First-principles data

DFT (r2SCAN) gives a dilute Cu solute in Pd7Se2 [P21/c] (remark: it replaces Pd; with a chemical potential of -0.02 eV for the replaced atom) a heat of solution from its element of 0.21 eV.